Relaxed structures from a DFT study of interstitial H near the interface of ZrO2/SiO2 on Si(001)

They can include metastable forms and reference structures, such as a clean host or a free molecule. Learned potentials proposed many of the starting structures, and made any amorphous part.

A periodic cell (H5O130Si122Zr33, net moment 1 μB), relaxed in HSE06:
290
Lattice="10.8885 0 0 0 10.8885 0 1.0815 -0.3679 38.1182" pbc="T T T"
O 2.864 2.712 0.18
O 8.327 8.103 0.241
Si 4.041 3.836 0.308
Si 9.469 9.256 0.295
Si 1.604 1.715 0.439
Si 2.012 7.041 0.395
Si 7.207 6.964 0.524
Si 4.11 9.379 0.458
Si 7.515 1.787 0.598
Si 9.183 3.562 0.649
Si 2.832 0.042 1.65
Si 0.25 8.134 1.571
Si 8.487 0.006 1.742
Si 5.678 2.768 1.683
Si 3.033 5.449 1.737
Si 8.31 5.375 1.828
Si 5.64 8.182 1.777
Si 0.11 2.745 1.879
Si 4.277 1.368 3.008
Si 9.79 6.783 3.025
Si 1.534 9.518 3.028
Si 1.567 4.145 3.094
Si 7.04 9.561 3.078
Si 9.79 1.28 3.22
Si 6.929 4.093 3.187
Si 4.345 6.787 3.154
Si 5.635 0.017 4.413
Si 2.934 2.729 4.405
Si 2.918 8.177 4.412
Si 8.41 8.155 4.399
Si 8.354 2.696 4.463
Si 0.219 5.477 4.465
Si 0.261 10.822 4.522
Si 5.647 5.454 4.564
Si 1.614 1.359 5.815
Si 6.986 1.355 5.809
Si 4.255 4.071 5.835
Si 9.737 4.08 5.8
Si 1.572 6.835 5.809
Si 7.062 6.825 5.833
Si 4.289 9.532 5.791
Si 9.74 9.486 5.827
Si 8.367 -0.01 7.14
Si 2.959 0.007 7.192
Si 0.218 2.715 7.154
Si 5.642 2.719 7.17
Si 8.398 5.438 7.192
Si 2.912 5.463 7.163
Si 0.211 8.147 7.194
Si 5.666 8.182 7.165
Si 9.723 1.352 8.504
Si 1.563 4.101 8.513
Si 7.004 4.072 8.531
Si 4.295 6.804 8.521
Si 1.575 9.518 8.532
Si 7.031 9.541 8.53
Si 4.323 1.369 8.56
Si 9.749 6.795 8.569
Si 5.706 0.016 9.908
Si 11.06 -0.029 9.861
Si 8.358 2.697 9.884
Si 2.953 2.775 9.863
Si 5.648 5.44 9.887
Si 11.103 5.424 9.912
Si 2.955 8.173 9.895
Si 8.372 8.175 9.901
Si 1.561 1.374 11.107
Si 9.691 4.071 11.236
Si 1.589 6.801 11.247
Si 6.987 6.819 11.239
Si 4.353 9.534 11.239
Si 7.052 1.346 11.329
Si 4.312 4.099 11.296
Si 9.711 9.528 11.299
Si 2.958 0.088 12.447
Si 11.069 2.644 12.483
Si 2.967 5.504 12.646
Si 8.339 5.471 12.588
Si 11.109 8.158 12.602
Si 5.683 2.726 12.667
Si 5.684 8.176 12.662
Si 8.351 -0.057 12.756
Si 1.676 9.573 13.744
Si 1.533 4.028 13.76
Si 4.298 1.317 13.95
Si 9.805 1.32 13.99
Si 6.984 4.154 14.024
Si 9.724 6.816 13.958
Si 4.243 6.935 14.082
Si 7.002 9.467 14.194
Si 2.656 2.508 15.106
Si 10.915 5.173 15.092
Si 8.67 2.992 15.184
Si 3.266 8.791 15.259
Si 5.093 10.401 15.259
Si 5.843 5.78 15.358
Si 8.245 7.843 15.507
O 1.702 1.281 15.603
O 9.807 4.083 15.678
O 7.062 6.764 15.812
Si 11.09 0.738 15.91
H 0.797 5.793 16.192
O 8.064 2.257 16.517
O 3.033 3.335 16.455
O 11.265 10.123 16.517
H 5.372 -0.057 16.659
O 5.136 5.386 16.771
O 2.549 8.609 16.751
H 10.539 1.54 17.022
O 8.921 8.103 16.993
Si 1.326 9.318 17.565
Si 7.828 2.726 18.046
Si 2.563 3.402 18
O 6.426 3.528 18.037
O 10.015 5.925 18.041
O 1.042 3.998 18.114
Si 5.289 4.659 18.195
Si 9.797 7.516 18.24
O 11.253 8.222 18.262
O 9.195 3.49 18.506
O 2.627 1.921 18.619
O 3.79 4.237 18.68
Si 10.473 4.502 18.681
O 1.964 10.275 18.704
O 7.504 1.479 18.997
O 5.907 5.596 19.364
Si 2.049 0.76 19.564
O 9.036 7.775 19.677
O 11.432 1.232 19.959
O 6.639 10.105 20.046
Si 7.525 0.565 20.316
O 10.685 4.724 20.258
O 9.107 0.249 20.553
O 2.928 0.59 20.903
Si 6.362 5.211 20.875
Si 10.381 1.022 21.143
O 7.809 4.564 21.147
Si 9.199 8.007 21.279
Zr 5.971 8.82 21.368
O 5.275 4.172 21.515
O 6.348 6.673 21.588
O 7.044 1.243 21.695
O 10.37 8.958 21.674
O 3.249 5.774 21.768
Zr 9.705 4.471 21.888
O 10.027 2.413 21.959
O 4.132 8.246 21.976
O 9.315 6.598 22.129
O 7.848 8.584 22.079
O 2.849 3.165 22.236
Si 3.889 4.381 22.283
O 1.544 7.692 22.264
O 11.049 0.289 22.427
Si 3.013 7.196 22.481
O 5.382 10.289 22.66
Zr 3.131 1.044 22.822
O 11.273 4.804 23.232
Zr 0.688 9.236 23.22
Zr 7.573 6.648 23.409
O 2.584 9.975 23.369
Zr 6.575 0.878 23.601
O 4.869 1.943 23.669
O 1.601 1.828 23.818
O 3.853 4.6 23.936
O 6.463 5.034 23.943
O 8.847 4.89 24.022
Zr 10.43 1.554 24.055
O 8.408 2.012 24.091
O 3.343 7.217 24.146
O 5.88 7.629 24.15
Zr 4.435 9.219 24.235
Zr 1.847 3.84 24.253
Zr 10.419 6.038 24.828
O 11.457 7.847 24.785
O 8.719 7.458 24.874
O 10.639 10.635 24.853
O 6.232 10.178 24.981
Zr 7.505 3.635 25.144
Zr 5.028 5.944 25.105
O 3.712 0.321 25.198
O 11 3.08 25.358
O 6.571 1.702 25.617
O 1.373 5.492 25.553
Zr 4.531 2.202 25.821
O 2.709 3.03 25.993
O 5.586 4.025 26.059
Zr 2.137 7.322 26.14
O 3.707 8.771 26.14
O 6.699 6.283 26.455
O 3.75 6.036 26.639
O 8.604 9.776 26.631
O 9.781 6.014 26.707
Zr 6.811 -0.223 26.862
Zr 8.303 7.593 26.886
Zr 10.523 10.431 26.919
O 1.476 0.792 27.007
O 7.989 3.759 27.042
O 1.286 9.138 27.014
Zr 3.031 10.472 27.04
O 9.937 1.472 27.17
Zr 0.942 2.735 27.263
O 4.715 0.904 27.465
O 6.494 8.849 27.697
Zr 6.504 4.923 28.023
O 9.981 7.954 28.136
O 1.893 6.876 28.192
O 7.265 1.151 28.301
O 10.393 3.936 28.329
Zr 8.893 2.499 28.545
O 2.255 3.768 28.453
O 4.918 3.682 28.606
Zr 3.363 5.477 28.642
O 8.033 6.192 28.675
Zr 9.965 5.886 28.88
O 5.209 6.406 28.986
O 2.802 9.689 29.023
O 10.627 10.345 29.019
Zr 0.837 8.528 29.131
Zr 5.607 1.887 29.352
O 0.891 1.889 29.533
Zr 5.786 8.34 29.544
O 7.304 3.467 29.563
O 5.411 10.505 29.81
O 3.73 1.518 30.037
O 11.049 6.968 30.262
O 9.242 1.858 30.434
Zr 2.345 2.971 30.362
O 2.872 5.112 30.522
O 7.39 8.233 30.552
Zr 3.615 10.369 30.68
Zr 10.888 0.492 30.753
O 9.56 4.635 30.939
O 0.927 9.374 31.045
O 4.447 8.498 31.074
O 5.856 2.496 31.421
Zr 7.926 3.252 31.572
O 1.952 0.875 31.778
O 1.074 3.693 31.858
Si 7.719 8.428 32.121
O 3.533 3.407 32.224
Si 10.595 4.503 32.159
O 7.085 4.94 32.274
Zr 11.17 7.898 32.329
O 2.432 7.224 32.437
O 9.184 7.879 32.378
O 9.884 0.095 32.458
O 7.465 9.97 32.506
Zr 2.534 5.195 32.644
Si 4.839 2.606 32.691
O 7.837 1.724 32.816
O 11.246 5.836 32.781
O 6.535 7.6 32.947
O 3.204 9.854 32.877
Si 8.418 0.258 33.113
O 4.253 1.132 33.062
Si 2.744 0.491 33.164
O 4.759 5.964 33.161
Zr 4.081 7.976 33.158
O 9.807 3.609 33.292
Si 6.403 5.954 33.294
O 5.436 3.303 34.039
O 11.19 8.717 34.136
O 1.929 0.794 34.49
O 2.439 5.23 34.602
O 8.276 0.078 34.735
O 7.211 5.845 34.705
Si 10.01 3.443 34.944
O 3.424 7.632 35.01
O 11.53 2.885 35.302
O 3.5 2.523 35.534
O 8.818 2.506 35.459
O 9.646 4.908 35.511
O 9.271 7.46 35.453
Si 1.971 1.942 35.644
Si 5.124 2.784 35.568
Si 2.453 6.471 35.637
Si 10.759 8.139 35.572
O 6.222 1.571 35.709
Si 8.497 6.057 35.685
Si 7.833 1.248 35.757
O 11.839 6.995 35.932
O 5.443 3.778 36.823
O 10.807 9.212 36.819
O 1.889 1.238 37.102
O 2.882 5.9 37.097
O 7.867 5.999 37.179
O 8.167 0.79 37.26
H 10.74 3.612 37.434
H 5.841 9.584 37.368
O 4.108 7.882 38.1

A periodic cell (H9O260Si244Zr66, charge +1), relaxed in HSE06:
579
Lattice="10.8885 10.8885 0 -10.8885 10.8885 0 1.0815 -0.3679 38.1182" pbc="T T T"
O -2.568 8.102 0.238
O -8.034 13.602 0.176
O 2.855 13.603 0.176
O -2.567 18.99 0.238
Si -1.427 9.255 0.291
Si -6.857 14.726 0.302
Si 4.032 14.726 0.302
Si -1.426 20.144 0.29
Si 1.595 1.715 0.43
Si 2.003 7.039 0.39
Si 1.595 12.604 0.43
Si 2.004 17.928 0.389
Si -3.687 6.962 0.516
Si -6.786 9.378 0.451
Si 4.103 9.377 0.45
Si -3.687 17.85 0.516
Si -1.713 3.562 0.639
Si -3.383 12.673 0.594
Si 7.505 12.673 0.592
Si -1.713 14.45 0.641
Si 0.242 8.133 1.568
Si -8.065 10.931 1.642
Si 2.824 10.931 1.642
Si 0.243 19.023 1.567
Si 3.023 5.446 1.734
Si -2.413 10.893 1.737
Si 8.476 10.893 1.736
Si -5.22 13.655 1.679
Si 5.669 13.655 1.678
Si 3.024 16.335 1.733
Si -2.583 5.373 1.823
Si -5.257 8.179 1.769
Si 5.632 8.18 1.768
Si -2.583 16.262 1.823
Si 0.1 2.746 1.871
Si 0.101 13.634 1.871
Si -1.106 6.781 3.016
Si -9.365 9.522 3.019
Si 1.524 9.522 3.018
Si -6.622 12.255 2.999
Si 4.267 12.255 2.998
Si -1.105 17.67 3.016
Si 1.555 4.144 3.084
Si -6.553 6.786 3.144
Si 4.335 6.787 3.144
Si -3.86 9.558 3.069
Si 7.029 9.559 3.068
Si 1.557 15.033 3.084
Si -1.11 1.28 3.209
Si -3.97 4.094 3.177
Si -1.109 12.169 3.21
Si -3.97 14.984 3.178
Si -7.983 8.177 4.403
Si -2.489 8.151 4.39
Si 2.906 8.178 4.404
Si -5.266 10.903 4.403
Si 5.624 10.904 4.403
Si -7.967 13.616 4.396
Si 2.924 13.616 4.396
Si -2.488 19.041 4.389
Si -2.546 2.694 4.454
Si 0.207 5.473 4.458
Si -10.64 10.823 4.513
Si 0.25 10.822 4.514
Si -2.545 13.584 4.454
Si 0.209 16.363 4.457
Si -5.253 5.453 4.554
Si -5.253 16.343 4.554
Si -1.165 4.077 5.789
Si 4.243 4.07 5.821
Si -3.838 6.821 5.821
Si 1.561 6.832 5.796
Si -6.611 9.53 5.779
Si -1.158 9.483 5.813
Si 4.279 9.532 5.778
Si -9.292 12.248 5.805
Si -3.913 12.239 5.797
Si 1.6 12.247 5.803
Si 6.975 12.24 5.799
Si -1.162 14.968 5.789
Si 4.245 14.956 5.822
Si -3.839 17.713 5.82
Si 1.561 17.721 5.798
Si -1.16 20.374 5.814
Si 0.202 2.715 7.149
Si -2.534 10.871 7.13
Si 8.355 10.874 7.134
Si 0.207 13.604 7.147
Si -2.505 5.433 7.183
Si 2.901 5.46 7.154
Si 0.199 8.144 7.183
Si -5.236 8.176 7.154
Si 5.654 8.18 7.155
Si -7.947 10.893 7.176
Si 2.945 10.894 7.178
Si -5.261 13.604 7.155
Si 5.63 13.605 7.161
Si -2.504 16.326 7.179
Si 2.903 16.349 7.153
Si 0.2 19.035 7.183
Si -1.183 1.351 8.496
Si -3.898 4.068 8.521
Si 1.546 4.105 8.505
Si -6.602 6.796 8.51
Si 4.285 6.801 8.507
Si -9.327 9.518 8.518
Si -3.87 9.531 8.518
Si 1.565 9.515 8.514
Si 7.017 9.537 8.522
Si -1.179 12.236 8.487
Si -6.586 12.255 8.539
Si 4.306 12.254 8.545
Si -3.9 14.96 8.51
Si 1.554 14.99 8.506
Si -1.152 6.79 8.553
Si -1.155 17.685 8.552
Si 2.935 2.77 9.849
Si 0.158 10.853 9.842
Si 11.048 10.858 9.849
Si 0.201 5.431 9.909
Si 5.636 5.434 9.875
Si -7.943 8.171 9.877
Si -2.535 8.155 9.893
Si 2.945 8.171 9.881
Si 8.358 8.167 9.898
Si -5.209 10.894 9.882
Si 5.687 10.903 9.894
Si -2.553 13.58 9.862
Si 8.34 13.585 9.881
Si 2.944 13.662 9.858
Si 0.204 16.321 9.898
Si 5.638 16.322 9.885
Si 1.549 1.37 11.095
Si 1.555 12.247 11.088
Si -1.211 4.075 11.223
Si -3.91 6.8 11.245
Si 1.577 6.812 11.241
Si 6.97 6.809 11.235
Si -6.543 9.521 11.223
Si 4.348 9.524 11.222
Si -1.215 14.961 11.198
Si 1.577 17.698 11.235
Si 4.291 4.099 11.276
Si -1.19 9.514 11.272
Si 9.693 9.53 11.286
Si -3.875 12.231 11.293
Si 7.017 12.237 11.316
Si 4.307 14.98 11.297
Si -7.934 10.962 12.421
Si 2.959 10.964 12.429
Si 0.156 13.528 12.435
Si 0.168 2.647 12.46
Si -2.56 5.451 12.604
Si 2.955 5.507 12.631
Si 0.208 8.161 12.603
Si -5.25 13.593 12.648
Si -2.562 16.335 12.577
Si 2.959 16.403 12.63
Si 0.22 19.058 12.593
Si -5.218 8.164 12.658
Si 5.675 8.172 12.662
Si -2.583 10.812 12.693
Si 8.327 10.843 12.727
Si 5.67 13.612 12.691
Si 1.523 4.038 13.737
Si 1.536 14.892 13.711
Si -9.23 9.6 13.773
Si 1.66 9.594 13.768
Si -1.103 12.154 13.909
Si -1.191 17.714 13.934
Si -1.168 6.807 13.957
Si -6.629 12.193 13.952
Si 4.27 12.192 13.957
Si 9.779 12.208 13.955
Si -3.943 15.017 14.002
Si -6.643 6.911 14.088
Si 4.24 6.919 14.076
Si 7.006 15.001 14.063
Si -3.893 9.459 14.177
Si 6.999 9.472 14.181
Si 0.069 16.098 15.013
Si 2.616 2.523 15.102
Si 0.036 5.175 15.096
Si 2.618 13.393 15.111
Si -2.319 13.724 15.095
Si 0.556 0.189 15.189
Si -2.168 2.957 15.229
Si -7.618 8.773 15.246
Si -5.797 10.396 15.249
Si 0.56 11.057 15.196
Si 3.271 8.776 15.252
Si 5.092 10.395 15.263
Si -5.037 5.758 15.356
Si 5.838 5.774 15.354
Si -2.646 7.836 15.503
Si 8.236 7.844 15.511
O 1.56 1.396 15.626
O 1.527 12.296 15.632
O -1.056 4.079 15.693
O -1.119 14.93 15.685
O 7.082 6.732 15.796
O -3.83 6.762 15.797
H 0.818 5.801 16.183
H 0.754 16.613 16.21
O 3.045 3.325 16.448
O 3.029 14.218 16.446
O -2.757 13.071 16.521
O 0.314 10.251 16.598
H -5.516 10.827 16.649
O 8.186 13.077 16.566
O 0.321 21.152 16.594
O 2.494 8.667 16.721
H 5.372 10.825 16.662
H -1.203 14.89 16.672
O 2.489 19.55 16.715
O 5.131 5.408 16.769
O 5.131 16.288 16.771
O -1.978 8.095 16.989
O -1.967 18.97 16.992
Si 1.29 9.37 17.576
Si 1.304 20.287 17.57
O -4.391 14.459 17.939
O 6.507 14.451 17.947
Si 2.587 3.399 17.998
O -0.85 5.934 18.046
Si -3.01 13.641 18.025
Si 2.615 14.281 18.007
O 1.079 4.019 18.126
Si 7.887 13.613 18.065
O 1.114 14.941 18.15
O -0.77 16.865 18.085
Si 5.321 4.663 18.181
Si -1.099 7.522 18.242
Si 5.346 15.542 18.18
O 0.341 8.258 18.254
O -1.586 14.477 18.267
Si -1.083 18.453 18.264
O 0.344 19.199 18.279
O -1.641 3.49 18.534
O -8.232 12.817 18.629
O 2.636 12.8 18.614
O 3.838 4.213 18.667
Si -0.378 4.52 18.701
O -8.886 10.294 18.716
O 1.963 10.277 18.73
O 3.863 15.08 18.674
Si -0.316 15.455 18.75
O 7.486 12.414 19.042
O -3.284 12.483 19.072
O -4.937 5.581 19.357
O 5.946 5.575 19.357
Si -8.818 11.665 19.58
Si 2.053 11.656 19.579
O -1.859 7.783 19.675
O -1.867 18.678 19.684
O 0.562 1.247 19.962
O -4.236 10.171 20.04
O 0.55 12.148 19.966
O 6.651 10.116 20.055
O -0.169 4.755 20.274
Si 7.537 11.462 20.336
O -0.204 15.569 20.318
Si -3.331 11.493 20.352
O 9.124 11.151 20.538
O -1.759 11.138 20.577
Si -4.508 5.222 20.882
O -7.942 11.492 20.918
O 2.934 11.493 20.914
Si -4.508 16.097 20.881
Si -0.494 1.034 21.142
O -3.066 15.424 21.122
O -3.064 4.571 21.157
Si -0.484 11.915 21.165
Si -1.683 8.02 21.278
Si -1.695 18.9 21.293
Zr 5.975 8.834 21.381
Zr -4.903 8.853 21.356
O -5.602 15.068 21.519
O 5.287 15.076 21.517
O -4.525 6.693 21.577
O 6.375 6.675 21.581
O -0.506 8.967 21.668
O 7.069 12.125 21.723
O -3.816 12.167 21.723
O -0.514 19.84 21.678
O 3.259 5.777 21.767
O 3.261 16.673 21.763
Zr -1.167 4.484 21.896
O -0.851 2.425 21.959
O 4.138 8.246 21.95
O -6.733 8.258 21.966
O -0.854 13.3 21.982
Zr -1.211 15.345 21.963
O -1.568 6.614 22.128
O -3.032 8.609 22.069
O 7.853 8.598 22.098
O -1.588 17.482 22.122
O 2.861 3.171 22.244
O 2.861 14.062 22.242
Si 3.9 4.388 22.289
O 1.552 7.695 22.26
Si 3.9 15.281 22.286
O 1.564 18.598 22.25
O 0.162 0.292 22.426
O 0.191 11.182 22.44
Si 3.023 7.202 22.476
Si 3.032 18.099 22.474
O -5.483 10.302 22.662
O 5.38 10.3 22.671
Zr -7.744 11.943 22.841
Zr 3.142 11.939 22.84
O 0.397 4.818 23.236
Zr 0.699 9.233 23.22
O 0.392 15.704 23.247
Zr 0.701 20.131 23.218
Zr -3.308 6.661 23.409
O -8.291 9.98 23.37
O 2.594 9.975 23.372
Zr -3.313 17.565 23.429
Zr -4.299 11.778 23.625
Zr 6.583 11.77 23.623
O -6.003 12.845 23.68
O 4.879 12.842 23.681
O 1.605 1.835 23.82
O 1.613 12.727 23.831
O 3.862 4.612 23.94
O -4.415 5.047 23.939
O 3.861 15.504 23.938
O -4.414 15.939 23.944
O -2.031 4.899 24.019
O -2.033 15.785 24.022
Zr -0.453 1.559 24.058
O 3.354 7.229 24.141
O 5.883 7.645 24.147
Zr -0.443 12.441 24.083
O -2.465 12.915 24.108
O 8.416 12.909 24.099
O 3.357 18.119 24.139
O -4.996 7.641 24.153
Zr -6.44 9.227 24.236
Zr 4.434 9.233 24.25
Zr 1.853 3.849 24.258
Zr 1.86 14.739 24.264
Zr -0.464 6.044 24.836
O 0.578 7.849 24.786
Zr -0.457 16.935 24.847
O 0.583 18.738 24.78
O -2.161 7.464 24.875
O -0.243 10.631 24.859
O 10.647 10.639 24.852
O -2.154 18.356 24.885
O -4.651 10.188 24.991
O 6.237 10.181 24.994
Zr 5.033 5.953 25.108
Zr 7.515 14.533 25.145
Zr 5.04 16.843 25.106
O -7.172 11.223 25.193
O 3.716 11.215 25.199
Zr -3.382 14.532 25.159
O 0.117 3.089 25.357
O 0.121 13.979 25.367
O 1.381 5.498 25.561
O -4.308 12.601 25.63
O 6.581 12.596 25.63
O 1.386 16.39 25.564
Zr -6.352 13.099 25.832
Zr 4.542 13.098 25.835
O 2.716 3.037 25.995
O 2.72 13.926 26
Zr 2.142 7.327 26.146
O -7.171 8.783 26.138
O 3.712 8.777 26.149
O -5.298 14.923 26.058
O 5.595 14.921 26.053
Zr 2.152 18.22 26.142
O -4.18 6.287 26.455
O 6.709 6.287 26.454
O 3.757 6.044 26.64
O -2.283 9.782 26.636
O 8.611 9.783 26.638
O 3.762 16.935 26.639
O -1.102 6.02 26.711
O -1.101 16.903 26.716
Zr -2.581 7.599 26.89
Zr 8.308 7.602 26.901
Zr -0.365 10.432 26.93
Zr 10.529 10.44 26.921
Zr -4.077 10.666 26.878
Zr 6.816 10.668 26.876
O 1.481 0.8 27.003
O -2.892 3.766 27.043
O 1.29 9.142 27.018
Zr -7.854 10.48 27.041
Zr 3.033 10.478 27.048
O 1.478 11.685 27.005
O -2.893 14.656 27.049
O 1.291 20.031 27.011
O -0.947 1.48 27.169
O -0.949 12.364 27.168
Zr 0.944 2.743 27.265
Zr 0.947 13.628 27.274
O -6.168 11.793 27.466
O 4.721 11.792 27.469
O -4.39 8.847 27.701
O 6.505 8.846 27.702
Zr -4.377 4.927 28.024
Zr -4.38 15.819 28.03
O -0.902 7.961 28.138
O -0.903 18.843 28.144
O 1.899 6.882 28.195
O 1.908 17.776 28.193
O -0.49 3.942 28.331
O -3.618 12.042 28.309
O 7.272 12.043 28.309
O -0.491 14.827 28.336
O 2.261 3.771 28.453
Zr 8.899 13.394 28.549
O 2.261 14.662 28.456
Zr 3.365 5.479 28.644
Zr -1.99 13.39 28.55
O -5.965 14.571 28.6
O 4.924 14.568 28.594
Zr 3.369 16.37 28.643
O -2.852 6.199 28.677
O -2.854 17.088 28.681
Zr -0.921 5.89 28.886
Zr -0.922 16.775 28.893
O -5.673 6.404 28.988
O 5.213 6.406 28.988
O -8.085 9.699 29.021
O 2.803 9.697 29.027
O 10.631 10.349 29.017
O -0.259 10.351 29.024
Zr 0.841 8.532 29.136
Zr 0.842 19.42 29.132
Zr -5.277 12.781 29.357
Zr 5.613 12.781 29.355
O 0.892 1.893 29.529
Zr -5.099 8.34 29.549
Zr 5.789 8.341 29.549
O 0.895 12.781 29.529
O -3.58 14.36 29.565
O 7.308 14.361 29.563
O -5.472 10.506 29.808
O 5.417 10.504 29.809
O -7.154 12.411 30.037
O 3.736 12.411 30.038
O 0.164 6.972 30.264
O 0.17 17.857 30.263
Zr 2.346 2.973 30.363
O -1.641 12.754 30.439
O 9.246 12.753 30.436
Zr 2.349 13.863 30.364
O 2.874 5.114 30.521
O 2.88 16.003 30.522
O -3.494 8.234 30.554
O 7.393 8.232 30.555
Zr -7.269 10.373 30.679
Zr 3.622 10.374 30.683
Zr 0.004 11.385 30.759
Zr 10.89 11.383 30.753
O -1.328 4.642 30.936
O -1.328 15.534 30.938
O 0.926 9.378 31.048
O 0.928 20.266 31.044
O -6.441 8.499 31.072
O 4.448 8.499 31.075
O -5.031 13.39 31.421
O 5.858 13.391 31.42
Zr -2.961 14.145 31.576
Zr 7.928 14.145 31.575
O 1.954 0.88 31.773
O 1.955 11.769 31.776
O 1.074 3.696 31.856
O 1.074 14.587 31.855
Si -3.169 8.429 32.123
Si 7.72 8.428 32.123
O 3.532 3.41 32.223
Si -0.293 4.508 32.157
O 3.532 14.297 32.225
Si -0.293 15.398 32.158
O -3.804 4.944 32.271
Zr 0.281 7.901 32.331
O -3.804 15.833 32.271
Zr 0.283 18.79 32.33
O 2.432 7.227 32.438
O -1.705 7.88 32.383
O 2.432 18.117 32.437
O -1.704 18.768 32.38
O -3.423 9.973 32.505
O 7.466 9.972 32.504
O -1.004 10.987 32.459
O 9.885 10.985 32.455
Zr 2.533 5.198 32.643
Zr 2.535 16.088 32.643
Si -6.05 13.498 32.689
Si 4.839 13.498 32.689
O 0.358 5.839 32.782
O -3.053 12.615 32.816
O 7.836 12.614 32.815
O 0.359 16.729 32.784
O -4.356 7.603 32.947
O 6.534 7.603 32.949
O -7.685 9.858 32.873
O 3.205 9.858 32.876
Si -2.471 11.149 33.113
Si 8.418 11.148 33.111
O -6.635 12.024 33.06
O 4.255 12.023 33.06
O 4.756 5.967 33.159
Zr -6.808 7.98 33.16
Zr 4.079 7.979 33.161
Si -8.144 11.383 33.161
Si 2.746 11.383 33.163
O 4.755 16.855 33.158
O -1.086 3.612 33.287
Si -4.489 5.957 33.291
Si 6.4 5.957 33.292
O -1.085 14.501 33.287
O -5.454 14.197 34.037
O 5.435 14.197 34.037
O 0.3 8.722 34.136
O 0.301 19.611 34.135
O 1.925 0.797 34.484
O 1.926 11.685 34.486
O 2.436 5.23 34.601
O 2.437 16.119 34.6
O -3.682 5.846 34.703
O -2.615 10.969 34.734
O 8.275 10.969 34.733
O -3.681 16.733 34.703
Si -0.883 3.445 34.939
Si -0.882 14.334 34.94
O 3.421 7.632 35.011
O 3.422 18.521 35.01
O 0.637 2.887 35.298
O 0.637 13.776 35.298
O 3.495 2.526 35.531
O -1.245 4.91 35.506
O -1.622 7.462 35.452
O -2.074 13.396 35.457
O 3.496 13.414 35.531
O 8.814 13.397 35.457
O -1.244 15.799 35.507
O -1.622 18.35 35.451
Si 1.966 1.945 35.637
Si 2.447 6.471 35.634
Si -0.133 8.14 35.569
Si 1.967 12.834 35.638
Si -5.769 13.675 35.564
Si 5.12 13.675 35.563
Si 2.448 17.36 35.633
Si -0.133 19.029 35.568
Si -2.395 6.058 35.679
O -4.671 12.463 35.706
O 6.217 12.462 35.705
Si -2.394 16.946 35.679
Si -3.06 12.139 35.753
Si 7.828 12.138 35.752
O 0.945 6.996 35.93
O 0.946 17.885 35.929
O -0.087 9.213 36.818
O -5.451 14.669 36.821
O 5.438 14.668 36.82
O -0.086 20.102 36.816
O 1.883 1.238 37.094
O 2.873 5.897 37.095
O 1.884 12.127 37.095
O 2.874 16.787 37.094
O -3.026 5.997 37.174
O -3.025 16.885 37.174
O -2.731 11.68 37.257
O 8.157 11.678 37.255
H -0.153 3.62 37.429
H -5.056 9.585 37.361
H 5.831 9.584 37.359
H -0.153 14.508 37.43
O -6.789 7.881 38.096
O 4.099 7.881 38.097
